{"compound": "GaAlAs₂ (P-4m2) at a substitutional C doping level of 1.4×10²¹/cm³ (6.25% of As positions)", "system": "ordered alloy, neutral dopants in a periodic supercell, undoped r2SCAN lattice parameters, without SOC", "method": "DFT-r2SCAN", "remark": "not checked against measurements", "free-hole count per dopant": 1}